Simulation summary

## CsAlTiO4 [F-43m], temperature: 1200
PET-MAD corrected by r2SCAN, by classical dynamics at 300 K results
linear CTE at room temperature (MD, DFT-corrected potential): -2.3 ppm/°C

## CuScW2O8 [P-1], temperature: 1200
PET-MAD corrected by r2SCAN, by classical dynamics at 300 K results
linear CTE at room temperature (MD, DFT-corrected potential): 7.6 ppm/°C

## TlTaO3 [Fd-3m], temperature: 1200
PET-MAD corrected by r2SCAN, by classical dynamics at 300 K results
linear CTE at room temperature (MD, DFT-corrected potential): 8.1 ppm/°C

## Nd2ReO5 [I4/m]
PET-OMat corrected by r2SCAN, by classical dynamics at 300 K results
linear CTE at room temperature (MD, DFT-corrected potential): 10.3 ppm/°C

## MgV2O6 (magnesium metavanadate) [I4/mmm], temperature: 800
PET-OMAD corrected by PBEsol, by classical dynamics at 300 K results
linear CTE at room temperature (MD, DFT-corrected potential): -19.0 ppm/°C

## TiSi5O12 [I-4], temperature: 1200
PET-MAD corrected by r2SCAN, by classical dynamics at 300 K results
linear CTE at room temperature (MD, DFT-corrected potential): -8.6 ppm/°C

## PrAcN2 [Pna21], temperature: 1200
PET-OMat corrected by r2SCAN, by classical dynamics at 300 K results
linear CTE at room temperature (MD, DFT-corrected potential): 3.3 ppm/°C

## BaLa2PtO5 [P4/mbm]
PET-MAD corrected by r2SCAN, by classical dynamics at 300 K results
linear CTE at room temperature (MD, DFT-corrected potential): 13.5 ppm/°C

## tetragonal neodymium vanadate
PET-OMat corrected by r2SCAN, by classical dynamics at 300 K results
linear CTE at room temperature (MD, DFT-corrected potential): 4.9 ppm/°C

## Sm2AcV3O12 [I41/amd], temperature: 1200
PET-OMat corrected by r2SCAN, by classical dynamics at 300 K results
linear CTE at room temperature (MD, DFT-corrected potential): 5.1 ppm/°C

## SmVO4 (samarium vanadate) [P6222], temperature: 1200
PET-OMat corrected by r2SCAN, by classical dynamics at 300 K results
linear CTE at room temperature (MD, DFT-corrected potential): -14.1 ppm/°C

## LuCuW2O8 [P-1], temperature: 1200
PET-MAD corrected by r2SCAN, by classical dynamics at 300 K results
linear CTE at room temperature (MD, DFT-corrected potential): 2.2 ppm/°C

## Sr2LaTa3O11 [Immm]
PET-MAD corrected by r2SCAN, by classical dynamics at 300 K results
linear CTE at room temperature (MD, DFT-corrected potential): 9.5 ppm/°C

## orthorhombic lanthanum tantalate, temperature: 1200
PET-MAD corrected by r2SCAN, by classical dynamics at 300 K results
linear CTE at room temperature (MD, DFT-corrected potential): 8.1 ppm/°C

## zircon-type terbium vanadate
PET-OMat corrected by r2SCAN, by classical dynamics at 300 K results
linear CTE at room temperature (MD, DFT-corrected potential): 5.9 ppm/°C

## tetragonal lanthanum vanadate [I41/amd], temperature: 1200
PET-MAD corrected by r2SCAN, by classical dynamics at 300 K results
linear CTE at room temperature (MD, DFT-corrected potential): 4.5 ppm/°C

## BaTa2O6 (barium metatantalate) [Fm-3m], temperature: 1200
PET-MAD corrected by r2SCAN, by classical dynamics at 300 K results
linear CTE at room temperature (MD, DFT-corrected potential): 6.6 ppm/°C